When TiC on 1.8 nm HfO2 and 0.7 nm SiO2, oxygen plane with 3 N, contact plane with 4 Hf is calculated with drift-diffusion with the PBEsol barrier (HSE06 oxide band edges), the threshold voltage is -0.368 V.
We ran r2SCAN meta-GGA on cubic ReAl₁₂(111) surface [Im3̄] and found that its surface energy is 1.27 J/m².
When SnO, doped with 10^17.5 cm⁻³ Tl, grown at 300 °C with anion share 1 is calculated with VASP (PBEsol with hybrid band edges) (remark: an upper limit), the log10 of the compensating charge per cm³ is 12.
We ran VASP (PBEsol with hybrid band edges) on a 4H-SiC crystal grown in hydrogen (10^−1 bar, 2000 °C, anion share 0.5) with Al incorporated at 10^20.4 cm⁻³ and then heat-treated at 1200 °C (remark: hydrogen from H2 or its compound with the anion, whichever gives it the lower chemical potential) and found that its log10 of the holes per cm³ is 17.53, its acceptor level is 0.354 eV and its supersaturation is 0.274 eV.
When tetragonal Sr₂NiO₄ [I4/mmm] is calculated with r2SCAN+U, the density is 5.48 g/cm³ and the states at Fermi level is 0.655 per eV per atom.
When half-Heusler MgNiSb(110) surface [F4̄3m] (NM calculation) is calculated with r2SCAN meta-GGA, the surface energy is 1.10 J/m².
When dolomite-type BaTi(BO₃)₂ is calculated with r2SCAN+rVV10 (remark: or more), the electron mass in the heaviest direction is 50 mₑ and the hole mass in the heaviest direction is 50 mₑ.
We ran r2SCAN meta-GGA on rhombohedral RaYS₂ [R3̄m] and found that its surface energy of the lowest termination of the easiest face is 0.50 J/m² and its work function of the lowest termination of the easiest face is 1.64 eV.